| compound | system | method | remark | result |
|---|---|---|---|---|
| amorphous Ga-Zn oxide (Ga:Zn = 1:1) | O atom (bonded to 1 Ga and 2 Zn; 2.83 Å from the defect) at an O vacancy holding one H (charge +1; as H on metal; the missing O was bonded to 2 Ga and 1 Zn; nearest metals Ga at 1.8 Å, Ga at 1.9 Å, Zn at 2.6 Å, Zn at 2.9 Å and Ga at 3.3 Å) | LAK on r2SCAN geometries | such values missed their lab check; a learned potential made the glass; the sign means little, as η is near 1 | quadrupole coupling C_Q of ¹⁷O -3.50 MHz |
| In-Ga-O in the amorphous phase (In:Ga at. ratio 3:1) | O atom (bonded to 2 In and 1 Ga; 2.84 Å from the defect) at an O vacancy (charge +2; the missing O was bonded to 2 In and 1 Ga; nearest metals In at 2.3 Å, Ga at 2.3 Å, In at 2.4 Å, Ga at 3.2 Å and In at 3.4 Å) | DFT (r2SCAN) | such values missed their lab check; a learned potential made the glass; includes a lasting rearrangement of the glass | quadrupole coupling C_Q of ¹⁷O 6.10 MHz; field-gradient asymmetry η 0.34 |
| amorphous indium gallium zinc oxide with an atomic ratio of In:Ga:Zn = 2:1:3 | O atom (bonded to 1 In and 2 Zn at 1.88 to 2.04 Å), defect-free quenched configuration #5 | r2SCAN with semicore states | such values missed their lab check; a learned potential made the glass | quadrupole coupling C_Q of ¹⁷O 4.79 MHz |
| amorphous indium gallium zinc oxide with an atomic ratio of In:Ga:Zn = 1:2:1 | O atom (bonded to 2 Ga and 1 Zn; 2.76 Å from the defect) at interstitial H (charge -1; as a hydroxyl; nearest metals Zn at 2.5 Å, Ga at 2.5 Å, Ga at 2.6 Å, Zn at 2.9 Å and Ga at 3.1 Å) | HSE06 on r2SCAN geometries | such values missed their lab check; a learned potential made the glass; it may ionize in a larger cell; metals trap two of the electrons, and in HSE06 such forms are almost never as stable as charge +1; includes a lasting rearrangement of the glass | quadrupole coupling C_Q of ¹⁷O 5.49 MHz |
| Ga-Zn-O in the amorphous phase (Ga:Zn at. ratio 1:5) | O atom (of a hydroxyl; neighbours Ga at 1.89 Å (which has 4 O), Zn at 2.10 Å (3 O), Zn at 2.44 Å (5 O); H at 0.995 Å; 1.0 Å from the defect) at an O vacancy holding two H (charge +2; as one H on metal and a hydroxyl; the missing O was bonded to 4 Zn; nearest metals Zn at 1.9 Å, Zn at 2.0 Å, Zn at 2.4 Å, Zn at 2.7 Å and Zn at 3.5 Å) | LAK on r2SCAN geometries | such values missed their lab check; a learned potential made the glass | quadrupole coupling C_Q of ¹⁷O -5.25 MHz; field-gradient asymmetry η 0.62 |
| amorphous indium gallium zinc oxide with an atomic ratio of In:Ga:Zn = 3:1:1 | O atom (bonded to 3 In and 1 Ga; 3.77 Å from the defect) at interstitial H (charge -1; as a hydroxyl; nearest metals Ga at 2.4 Å, In at 2.5 Å, In at 2.6 Å, Ga at 2.9 Å and In at 3.1 Å) | DFT (r2SCAN) | such values missed their lab check; a learned potential made the glass; it may ionize in a larger cell; metals trap two of the electrons, and in HSE06 such forms are almost never as stable as charge +1; includes a lasting rearrangement of the glass | quadrupole coupling C_Q of ¹⁷O 2.33 MHz; field-gradient asymmetry η 0.25 |
| In-Zn-O in the amorphous phase (In:Zn at. ratio 1:1) | O atom (bonded to 1 In and 3 Zn; 2.55 Å from the defect) at an O vacancy with one H 2.3 Å away (charge -1; as H on metal; the missing O was bonded to 1 In and 3 Zn; the metals nearest to the vacant site are In at 1.9 Å, Zn at 2.0 Å, Zn at 2.2 Å, Zn at 2.2 Å and In at 3.0 Å) | LAK on r2SCAN geometries | such values missed their lab check; a learned potential made the glass; it may ionize in a larger cell; metals trap two of the electrons, and in HSE06 such forms are almost never as stable as charge +1 | quadrupole coupling C_Q of ¹⁷O 2.96 MHz |
| In-Ga-O in the amorphous phase (In:Ga at. ratio 1:1) | O atom (bonded to 3 In; 3.36 Å from the defect) at an O vacancy holding one H (charge +1; as H on metal; the missing O was bonded to 3 In and 1 Ga; nearest metals Ga at 1.9 Å, In at 2.3 Å, In at 2.6 Å, In at 2.7 Å and Ga at 3.6 Å) | DFT (r2SCAN) | such values missed their lab check; a learned potential made the glass | quadrupole coupling C_Q of ¹⁷O 4.36 MHz; field-gradient asymmetry η 0.43 |
| amorphous InGaZnO4 of low density (4.75 g/cm³) | O atom (bonded to 2 In and 1 Ga; to 1 In, 1 Ga and 2 Zn without the defect; 1.73 Å from the defect) at an O vacancy (charge +2; the missing O was bonded to 3 In and 1 Ga; nearest metals In at 2.0 Å, In at 2.2 Å, Ga at 2.4 Å, In at 2.8 Å and Zn at 3.6 Å) | LAK on r2SCAN geometries | such values missed their lab check; a learned potential made the glass; includes a lasting rearrangement of the glass | quadrupole coupling C_Q of ¹⁷O 4.32 MHz |
| amorphous In-Ga oxide (In:Ga = 1:2) | O atom (bonded to 3 In at 2.02 to 2.12 Å), defect-free, quenched sample 3 | LAK on r2SCAN geometries | such values missed their lab check; a learned potential made the glass | quadrupole coupling C_Q of ¹⁷O 5.33 MHz |
| amorphous indium gallium zinc oxide with an atomic ratio of In:Ga:Zn = 3:2:1 | O atom (bonded to 2 In and 1 Ga; 3.42 Å from the defect) at interstitial H (charge -1; as a hydroxyl; nearest metals Ga at 2.4 Å, In at 2.8 Å, In at 3.0 Å, In at 3.2 Å and Ga at 3.2 Å) | DFT (r2SCAN) | such values missed their lab check; a learned potential made the glass; it may ionize in a larger cell; metals trap two of the electrons, and in HSE06 such forms are almost never as stable as charge +1; includes a lasting rearrangement of the glass | quadrupole coupling C_Q of ¹⁷O 3.42 MHz; field-gradient asymmetry η 0.78 |
| amorphous In-Zn oxide (In:Zn = 1:3) | O atom (bonded to 2 In and 2 Zn; 3.44 Å from the defect) at interstitial H (charge +1; as a hydroxyl; nearest metals Zn at 2.3 Å, Zn at 2.5 Å, In at 2.8 Å, In at 2.8 Å and In at 3.0 Å) | DFT (r2SCAN) | such values missed their lab check; a learned potential made the glass; includes a lasting rearrangement of the glass; the sign means little, as η is near 1 | quadrupole coupling C_Q of ¹⁷O 1.42 MHz; field-gradient asymmetry η 0.95 |
| amorphous indium gallium zinc oxide with an atomic ratio of In:Ga:Zn = 2:3:1 | O atom (bonded to 3 Ga; 3.78 Å from the defect) at interstitial H (charge -1; as a hydroxyl; nearest metals Ga at 2.4 Å, Zn at 2.6 Å, In at 2.8 Å, Ga at 3.0 Å and Ga at 3.1 Å) | DFT (r2SCAN) | such values missed their lab check; a learned potential made the glass; metals trap two of the electrons, and in HSE06 such forms are almost never as stable as charge +1; includes a lasting rearrangement of the glass | quadrupole coupling C_Q of ¹⁷O 5.48 MHz; field-gradient asymmetry η 0.30 |
| In-Zn-O in the amorphous phase (In:Zn at. ratio 5:1) | O atom (bonded to 3 In and 1 Zn at 2.05 to 2.23 Å) (the lower in coupling of 2 such), defect-free quenched configuration #7 | r2SCAN with semicore states | such values missed their lab check; a learned potential made the glass | quadrupole coupling C_Q of ¹⁷O -2.15 MHz |
| amorphous indium gallium zinc oxide with an atomic ratio of In:Ga:Zn = 1:3:6 | O atom (bonded to 1 Ga and 3 Zn at 1.94 to 2.22 Å), defect-free quenched configuration #5 | r2SCAN with semicore states | such values missed their lab check; a learned potential made the glass | quadrupole coupling C_Q of ¹⁷O 3.22 MHz |
| amorphous indium gallium zinc oxide with an atomic ratio of In:Ga:Zn = 5:1:3 | O atom (bonded to 2 In and 2 Zn at 1.99 to 2.27 Å) (the higher in coupling of 2 such), defect-free quenched configuration #5 | LAK on r2SCAN geometries | such values missed their lab check; a learned potential made the glass | quadrupole coupling C_Q of ¹⁷O 1.75 MHz |
| Ga-Zn-O in the amorphous phase (Ga:Zn at. ratio 1:2) | O atom (bonded to 1 Ga and 3 Zn at 1.84 to 2.09 Å) (the lower in coupling of 2 such), defect-free quenched configuration #5 | LAK on r2SCAN geometries | such values missed their lab check; a learned potential made the glass | quadrupole coupling C_Q of ¹⁷O -2.65 MHz |
| In-Zn-O in the amorphous phase (In:Zn at. ratio 1:5) | O atom (bonded to 4 Zn; 2.96 Å from the defect) at interstitial H (charge -1; as H on metal; nearest metals Zn at 1.7 Å, Zn at 1.7 Å, Zn at 1.7 Å, Zn at 3.3 Å and Zn at 3.4 Å) | HSE06 on r2SCAN geometries | such values missed their lab check; a learned potential made the glass; usually not the lowest form at this charge; the sign means little, as η is near 1 | quadrupole coupling C_Q of ¹⁷O -1.90 MHz |
| In-Zn-O in the amorphous phase (In:Zn at. ratio 1:2) | O atom (bonded to 4 Zn at 1.93 to 2.03 Å), defect-free quenched configuration #6 | LAK on r2SCAN geometries | such values missed their lab check; a learned potential made the glass; the sign means little, as η is near 1 | quadrupole coupling C_Q of ¹⁷O 1.71 MHz |
| amorphous indium gallium zinc oxide with an atomic ratio of In:Ga:Zn = 2:1:2 | O atom (bonded to 1 In, 1 Ga and 2 Zn at 1.84 to 2.21 Å), defect-free quenched configuration #6 | LAK on r2SCAN geometries | such values missed their lab check; a learned potential made the glass | quadrupole coupling C_Q of ¹⁷O -2.17 MHz |
| amorphous Ga-Zn oxide (Ga:Zn = 2:1) | O atom (bonded to 3 Zn; 3.56 Å from the defect) at interstitial H (charge +1; as a hydroxyl; nearest metals Ga at 2.4 Å, Zn at 2.4 Å, Ga at 2.6 Å, Ga at 3.1 Å and Ga at 3.3 Å) | LAK on r2SCAN geometries | such values missed their lab check; a learned potential made the glass | quadrupole coupling C_Q of ¹⁷O 3.96 MHz |
| In-Zn-O in the amorphous phase (In:Zn at. ratio 2:1) | O atom (bonded to 1 In and 3 Zn; 3.95 Å from the defect) at interstitial H (charge +1; as a hydroxyl; nearest metals Zn at 2.4 Å, In at 2.8 Å, In at 2.8 Å, In at 2.9 Å and In at 3.2 Å) | DFT (r2SCAN) | such values missed their lab check; a learned potential made the glass | quadrupole coupling C_Q of ¹⁷O -1.61 MHz; field-gradient asymmetry η 0.81 |
| In-Ga-O in the amorphous phase (In:Ga at. ratio 2:1) | O atom (bonded to 3 In and 1 Ga; 2.42 Å from the defect) at an O vacancy (charge +2; the missing O was bonded to 2 In and 2 Ga; nearest metals Ga at 2.3 Å, Ga at 2.3 Å, In at 2.4 Å, In at 2.4 Å and In at 3.6 Å) | LAK on r2SCAN geometries | such values missed their lab check; a learned potential made the glass | quadrupole coupling C_Q of ¹⁷O -2.76 MHz |
| In-Ga-O in the amorphous phase (In:Ga at. ratio 1:5) | O atom (bonded to 3 Ga at 1.83 to 1.91 Å), defect-free quenched configuration #4 | r2SCAN with semicore states | such values missed their lab check; a learned potential made the glass | quadrupole coupling C_Q of ¹⁷O 5.09 MHz |